According to CHGNet 0.3.0 (machine-learned potential), HfMoZrNbO8 in P2 has a lowest q = 0 optical phonon frequency ν_opt (minus sign if imaginary) of 59.17 cm-1. At the LAK level, La2ScTiO6 in Fm-3m (on the lattice of La2ScAlO6) shows a N(E) within ~0.2 eV of EF of 0.431 states/eV per atom. According to GFN1-xTB (tight binding), monoclinic indium gallium nitride In₂GaN₃ in Pm, monoclinic (under uniaxial strain of +2.4% in the [010] direction) has a ΔE vs. the undeformed cell of 2.563 meV/atom and an applied uniaxial stress (σ > 0 for tension) of 2.294 GPa. At the rSCAN level, trigonal LaTiO₃ (lanthanum titanium trioxide) in P3m1, trigonal shows a total magnetic moment per atom of 0.2 μ_B/atom. As measured, LaTiO3 (phase not stated) has a saturation moment per atom of 0.0014 μB (4.2 K, weak ferromagnet).